Compound; System; Functional; Remark; Result
bare W(110) surface; "reaction HfCp2Me2 → Hf(C5H5)2Me* + Me* (HfCp2Me2 = bis(cyclopentadienyl)dimethylhafnium) at a full inhibitor layer of aniline (bound by aniline → C6H6N* + ½ H2; 2.0 per nm²), 1.48 nm² surface unit cell, gas-phase pressure of 10 Pa"; transition-state theory on rev-vdW-DF2//r2SCAN+rVV10; "not checked against measurements; from a constrained structure, not a true saddle; the product can fall back, so it assumes a further step that takes 1 s; with estimated vibrations"; "log10 of the net rate per site in s⁻¹, ignoring competing reactions (150 °C) -16.7; log10 of the net rate per site in s⁻¹, ignoring competing reactions (250 °C) -16.7; log10 of the net rate per site in s⁻¹, ignoring competing reactions (350 °C) -16.6"
amorphous Si3N4, surface groups: 4.3 NH2/nm² + 4.3 NH/nm²; "reaction MeSO3H → O3SMe* + H* (by O-H scission, opening one of the surface's Si-N bonds; MeSO3H = methanesulfonic acid), 1.16 nm² surface unit cell, gas-phase pressure of 10 Pa"; transition-state theory on ωB97M-V//r2SCAN+rVV10; "r2SCAN+rVV10 missed its lab check on sticking probabilities; a higher saddle may lie on the way; its edge-sharing tetrahedra may be unusually reactive; one patch of a glass that a learned potential made; the product can fall back, so it assumes a further step that takes 1 s; the slab has a lower form; with estimated vibrations"; "log10 of the net rate per site in s⁻¹, ignoring competing reactions (150 °C) 1.6; log10 of the net rate per site in s⁻¹, ignoring competing reactions (250 °C) -1.3; log10 of the net rate per site in s⁻¹, ignoring competing reactions (350 °C) -3.3; log10 of the net rate per site in s⁻¹, ignoring competing reactions (450 °C) -4.7"
methylated amorphous SiO2 with 2.8 Si-CH3/nm² and 1.4 OH/nm² (model of SiOCH); reaction OH* + CF3C2H4SH → C3H4F3S* + H2O, 1.45 nm² surface unit cell, gas-phase pressure of 10 Pa; transition-state theory on rev-vdW-DF2//r2SCAN+rVV10; "this method missed its lab check on sticking probabilities; one patch of a glass that a learned potential made; the slab may have a lower form"; "log10 of the net rate per site in s⁻¹, ignoring competing reactions (150 °C) -13.2; log10 of the net rate per site in s⁻¹, ignoring competing reactions (250 °C) -11.0; log10 of the net rate per site in s⁻¹, ignoring competing reactions (350 °C) -9.4; log10 of the net rate per site in s⁻¹, ignoring competing reactions (450 °C) -8.3"
amorphous HfO2 surface with an OH density of 6.7 nm⁻²; "reaction O-H* + Ru(EtCp)2 → O-Ru(EtCp)* + EtCpH (Ru(EtCp)2 = bis(ethylcyclopentadienyl)ruthenium) at a full inhibitor layer of aniline (bound by aniline + OH* → C6H6N* + H2O; 4.2 per nm²), less one molecule per cell,, 1.19 nm² surface unit cell, gas-phase pressure of 10 Pa"; transition-state theory on ωB97M-V//r2SCAN+rVV10; "not checked against measurements; no saddle was found; one patch of a glass that a learned potential made; the products lie above the transition state; with estimated vibrations"; "log10 of the net rate per site in s⁻¹, ignoring competing reactions (150 °C) -14.9; log10 of the net rate per site in s⁻¹, ignoring competing reactions (250 °C) -11.4; log10 of the net rate per site in s⁻¹, ignoring competing reactions (350 °C) -9.1"
amorphous Al2O3 surface with an OH density of 7.2 nm⁻²; reaction OH* + APTES → C9H22NO3Si* + H2O (APTES = (3-aminopropyl)triethoxysilane), 1.11 nm² surface unit cell, gas-phase pressure of 10 Pa; transition-state theory on optB88-vdW//r2SCAN+rVV10; "r2SCAN+rVV10 missed its lab check on sticking probabilities; a lower path may exist; crowded by its periodic images; one patch of a glass that a learned potential made; the slab has a lower form; with estimated vibrations"; "log10 of the net rate per site in s⁻¹, ignoring competing reactions (150 °C) -6.2; log10 of the net rate per site in s⁻¹, ignoring competing reactions (250 °C) -2.7; log10 of the net rate per site in s⁻¹, ignoring competing reactions (350 °C) -0.4; log10 of the net rate per site in s⁻¹, ignoring competing reactions (450 °C) 0.5"
bare Mo(110); "reaction [C4H9S]* + MoOCl4 → Cl* + [C4H9S]MoOCl3* at a full inhibitor layer of butanethiol (bound by BuSH → C4H9S* + ½ H2; 5.9 per nm²), 1.54 nm² cell, gas at 10 Pa"; transition-state theory on r2SCAN+rVV10; "not checked against measurements; each molecule is taken to wait as the bound ion; from a constrained structure, not a true saddle; the adsorbed precursor is ionized, so this holds only at about one per cell; the top may be a constrained point on the way into the layer; with estimated vibrations"; "log10 of the net rate per site in s⁻¹, ignoring competing reactions (250 °C) -8.2; log10 of the net rate per site in s⁻¹, ignoring competing reactions (400 °C) -3.7; log10 of the net rate per site in s⁻¹, ignoring competing reactions (550 °C) -1.6"
pristine (100) surface of TiN; "reaction [C4H9S]* + W(CO)6 → [C4H9S]W(CO)5* + CO at a full inhibitor layer of butanethiol (bound by BuSH → C4H9S* + ½ H2; 5.6 per nm²), less one molecule per cell,, 1.78 nm² surface unit cell, gas-phase pressure of 10 Pa"; transition-state theory on r2SCAN+rVV10; "not checked against measurements; a higher saddle may lie on the way; a structure isn't fully relaxed; an unconfirmed saddle; other bonds change too; the reference layer relaxed to a lower form; the separated products may be too high; with estimated vibrations"; "log10 of the net rate per site in s⁻¹, ignoring competing reactions (150 °C) -32.1; log10 of the net rate per site in s⁻¹, ignoring competing reactions (250 °C) -26.4; log10 of the net rate per site in s⁻¹, ignoring competing reactions (350 °C) -22.4"
hydroxylated m-ZrO2(-111) with 4.5 bridging OH/nm²; "reaction O-H* + Hf(NMe2)4 → O-Hf(NMe2)3* + HNMe2 (Hf(NMe2)4 = tetrakis(dimethylamido)hafnium) at a full inhibitor layer of bis(dimethylamino)dimethylsilane (bound by SiMe2(NMe2)2 + H* → SiC4H12N* + C2H7N; 2.3 per nm²), less one molecule per cell,, 1.33 nm² surface unit cell, gas-phase pressure of 10 Pa"; transition-state theory on r2SCAN+rVV10; "not checked against measurements; with estimated vibrations"; "log10 of the net rate per site in s⁻¹, ignoring competing reactions (150 °C) 4.1; log10 of the net rate per site in s⁻¹, ignoring competing reactions (250 °C) 4.1; log10 of the net rate per site in s⁻¹, ignoring competing reactions (350 °C) 3.6"
bare Ru(0001); reaction HfCp2Cl2 → Hf(C5H5)2Cl* + Cl* (HfCp2Cl2 = dichlorobis(cyclopentadienyl)hafnium), 1.01 nm² cell, gas at 10 Pa; transition-state theory on optB88-vdW//r2SCAN+rVV10; "r2SCAN+rVV10 missed its lab check on sticking probabilities; a higher saddle may lie on the way; other bonds change too"; "log10 of the net rate per site in s⁻¹, ignoring competing reactions (150 °C) 4.1; log10 of the net rate per site in s⁻¹, ignoring competing reactions (250 °C) 3.9; log10 of the net rate per site in s⁻¹, ignoring competing reactions (350 °C) 2.0; log10 of the net rate per site in s⁻¹, ignoring competing reactions (450 °C) -0.2"
a-WO3 surface (4.1 OH nm⁻²) representing the native oxide of tungsten; reaction RuO4 → RuO4 (which only trades O with the surface, and is left with no bond to it), 1.46 nm² surface unit cell, gas-phase pressure of 10 Pa; transition-state theory on r2SCAN+rVV10; "this method missed its lab check on sticking probabilities; a product has no bond to the surface, and might desorb; one patch of a glass that a learned potential made; the product can fall back, so it assumes a further step that takes 1 s; the saddle covers only part of the step; the saddle may be that of another motion"; "log10 of the net rate per site in s⁻¹, ignoring competing reactions (150 °C) -6.8; log10 of the net rate per site in s⁻¹, ignoring competing reactions (250 °C) -6.8; log10 of the net rate per site in s⁻¹, ignoring competing reactions (350 °C) -7.5; log10 of the net rate per site in s⁻¹, ignoring competing reactions (450 °C) -8.1"
amorphous Ta2O5 surface with an OH density of 4.7 nm⁻²; "reaction Ru(tmm)(CO)3 → Ru(tmm)(CO)2* + CO (Ru(tmm)(CO)3 = tricarbonyl(trimethylenemethane)ruthenium) at a full inhibitor layer of bis(dimethylamino)dimethylsilane (bound by SiMe2(NMe2)2 + H* → SiC4H12N* + C2H7N; 3.1 per nm²), 1.27 nm² surface unit cell, gas-phase pressure of 10 Pa"; transition-state theory on optB88-vdW//r2SCAN+rVV10; "not checked against measurements; from a constrained structure, not a true saddle; one patch of a glass that a learned potential made; the final products' energy is unknown; the slab has a lower form; with estimated vibrations"; "log10 of the net rate per site in s⁻¹, ignoring competing reactions (150 °C) -46.8; log10 of the net rate per site in s⁻¹, ignoring competing reactions (250 °C) -38.1; log10 of the net rate per site in s⁻¹, ignoring competing reactions (350 °C) -32.1"